Simulation summary

orthorhombic KSiF₅·H₂O [Cmme, No. 67] by r²SCAN+rVV10 => magnetic moment 0.00 Bohr magnetons per atom